Calculated properties

With BLYP, we obtain for the neutral Inᵢ defect in tetragonal Ba₃InSe₄Cl (I4/mcm) (36-atom cell, from the pure elements) (remark: doubtful: it includes the strain energy of another functional's geometry) a formation energy of 3.19 eV. With DFT (LDA), we obtain for the neutral Fᵢ defect in trigonal Mg₂Zn₂S₃Te (P3m1) (32-atom cell, from the pure elements) (remark: doubtful: it includes the strain energy of another functional's geometry) a formation energy of -4.30 eV. Calculations on the (10-11) surface of A-type Y2O3 (P-3m1) (22.1 Å film) with DFT-r2SCAN yield an ionization potential (IP) of 1.89 eV. Calculations on the Cr_Ni defect in Ni₂SiO₄ spinel (1 in 16) with DFT-PBEsol yield a total spin moment ms of the cell of 32 μ_B and a largest atomic spin magnetic moment of 2.471 μ_B.